DFT results

crystal  space group  method  formation energy per atom [eV/atom]
K2SbBr5  C2, #5  DFT (PBEsol)  -1.3